Calculated properties

When Sc2TaNbO8 (space group C2) (on the lattice of Y2TaNbO8) is calculated with LAK, the average electron effective mass is 1.83 m_0.
We ran r2SCAN+rVV10 on GaScO3 (space group R32) and found that its average electron effective mass is 0.47 m_0.